Simulation summary

compound  symmetry  functional  formation energy referenced to the P3̄m1 phases of Ba₂SH₂ and Sr₂SH₂ [meV per atom]
Ba3 H4 S2 Sr1  No. 8  RPA@r2SCAN  10.98